Calculated properties

Compound  Case  Functional  Remark  Quadrupole coupling constant C_Q of ¹¹⁵In [MHz]  Asymmetry parameter η of the electric field gradient tensor
low-density a-InGaZnO₄ (ρ = 5.53 g/cm³)  In atom (bonded to 5 O; 3.92 Å from the defect) at an O vacancy (charge 0; the missing O was bonded to 1 In, 1 Ga and 1 Zn; nearest metals Zn at 1.4 Å, Ga at 1.7 Å, In at 1.9 Å, Zn at 2.8 Å and Zn at 3.4 Å)  r2SCAN  such values missed their lab check, which had only other elements; a learned potential made the glass; the sign means little, as η is near 1  249  0.91